DFT results

Task: estimate the DFT-PBEsol result for interstitial Cl in a stack of amorphous Al2O3 between Ru(0001) electrodes (2.0 Å from the electrode's outer plane at interface 1, 10.5×10¹³ per cm²) (remark: one site in one model; only its sign was checked against measurements).
Answer: ΔSBH for electrons (positive = increase in effective work function) -0.03 eV

Task: estimate the hybrid DFT (HSE06) result for Cl-for-O substitution in the TiN(001)/a-HfO2/TiN(001) stack (d = 2.4 Å from the electrode's outermost plane, interface 1, 2 Hf + 1 Ti coordination, 8.6×10¹³ cm^-2) (remark: one site in one model; includes a wider rearrangement of the stack; only its sign was checked against measurements).
Answer: ΔSBH for electrons (positive = increase in effective work function) -0.11 eV

Task: estimate the LAK result for substitutional Hf at the Al site in an amorphous Al2O3 stack between Mo(110) electrodes with 6.2 extra O/nm² (interface 1, 2.3 Å from the electrode's outer plane, site bound to 5 O, 8.9×10¹³ /cm²) (remark: one site in one model; only its sign was checked against measurements).
Answer: ΔSBH for electrons (positive = increase in effective work function) -0.08 eV